Task: estimate the hybrid DFT (HSE06) result for rhombohedral CaLi4P2 in R-3m.
Answer: calculated band-gap energy 1.73 eV

Q: What does DFT (r2SCAN) give for trigonal LuInGa2N4 in P3m1 (remark: without LO-TO splitting)?
A: The highest Γ-point phonon frequency is 684 1/cm.